First-principles data

Formula & System & Method & Remark & Nuclear quadrupole coupling constant C_Q of ¹⁷O [MHz] \\
\hline
InGaZnO$_{4}$ quenched into the amorphous state at 3 K ps⁻¹ & O atom (bonded to 1 In and 2 Ga; 2.32 Å from the defect) at an O vacancy (charge +2; the missing O was bonded to 2 In, 1 Ga and 1 Zn; nearest metals In at 2.3 Å, Zn at 2.4 Å, In at 2.4 Å, Ga at 2.7 Å and Zn at 3.2 Å) & LAK on r2SCAN geometries & such values missed their lab check; a learned potential made the glass & 5.19 \\